Calculated properties

Task: estimate the LDA result for a (110)-oriented Ba2 Cd1 surface (space group I4/mmm) (11.9 Å thick).
Answer: work function 2.69 eV

Task: estimate the HSE03 result for a (100)-oriented In3 Ti1 Zr4 surface (space group I4/mmm) (8.7 Å thick).
Answer: work function 3.80 eV

Task: estimate the r²SCAN+D3(BJ)+SOC result for a (010)-oriented Ru1 Si1 Ti1 surface (space group Pnma) (3.9 Å thick).
Answer: work function 4.34 eV

Q: What does GGA-PBEsol give for a (110)-oriented C2 Nb2 Ti1 surface (space group C2/c) (8.9 Å thick)?
A: The work function is 3.64 eV.

Q: What does HISS give for a (010)-oriented Cu1 Rh3 Zn2 surface (space group Cmmm) (12.6 Å thick)?
A: The work function is 4.98 eV.

Q: What does HSE give for a (10-10)-oriented Ir1 P1 Ti1 surface (space group P-62m) (21.5 Å thick)?
A: The work function is 4.12 eV.

Q: What does HSE give for a (11-20)-oriented C3 Ta1 Ti2 surface (space group P-3m1) (9.2 Å thick)?
A: The work function is 3.92 eV.

Task: estimate the r²SCAN+SOC result for a (10-11)-oriented P2 Sb1 Sn4 surface (space group R-3m) (10.5 Å thick).
Answer: work function 4.60 eV

Task: estimate the HISS result for a (110)-oriented Mo4 Nb4 W3 surface (space group C2/m) (4.4 Å thick).
Answer: work function 4.26 eV

Q: What does r²SCAN+D3(BJ) give for a (110)-oriented C1 N3 Nb2 Ti2 surface (space group P4/mmm) (10.8 Å thick)?
A: The work function is 3.03 eV.

Q: What does HSE give for the (110) surface of Rh3Co7 (space group Amm2) (3.9 Å film)?
A: The work function is 4.22 eV.

Q: What does HSE give for a (110)-oriented Au1 Ca2 Mg1 surface (space group P4/mmm) (5.1 Å thick) (remark: doubtful)?
A: The work function is 2.66 eV.

Task: estimate the TASK result for a (110)-oriented Au1 In1 Mg1 surface (space group F-43m) (11.4 Å thick).
Answer: work function 3.74 eV

Task: estimate the r²SCAN result for a (110) slab of manganese mononitride (MnN) (space group I4/m) (10.5 Å thick).
Answer: work function 5.41 eV

Q: What does MS-PBEl give for a (110)-oriented Ir5 Pt1 surface (space group P4/mmm) (7.7 Å thick)?
A: The work function is 5.59 eV.

Task: estimate the vdW-DF2 result for a (010)-oriented Al6 Co5 Cu1 surface (space group Cmmm) (18.2 Å thick).
Answer: work function 4.89 eV

Q: What does MS0 give for a (10-10)-oriented Al2 Ga3 Y1 surface (space group P-3m1) (11.7 Å thick)?
A: The work function is 4.21 eV.

Task: estimate the LDA result for a (010)-oriented Ag1 Al3 Ti2 surface (space group Cmmm) (12.4 Å thick).
Answer: work function 4.32 eV

Q: What does HSE give for a (0001)-oriented Ga4 Mn3 surface (space group R-3m) (6.5 Å thick) (remark: doubtful)?
A: The work function is 4.78 eV.

Task: estimate the r²SCAN result for the (10-10) surface of Y3Pd2Sn3 (space group P-62m) (19.6 Å film).
Answer: work function 3.62 eV

Q: What does MVS give for a (11-20)-oriented As1 Ca1 Pt1 surface (space group P-6m2) (8.4 Å thick)?
A: The work function is 4.14 eV.

Task: estimate the HSE result for a (11-20)-oriented C1 N3 Nb3 Ti1 surface (space group R3m) (4.6 Å thick).
Answer: work function 3.66 eV

Task: estimate the SOGGA result for a (0001)-oriented Cu1 Pd2 Sn4 surface (space group R-3m) (9.0 Å thick).
Answer: work function 4.06 eV

Q: What does r²SCAN+D3(BJ) give for a (100)-oriented Ag1 Ca1 Pd1 Si2 surface (space group I-4m2) (4.2 Å thick)?
A: The work function is 3.69 eV.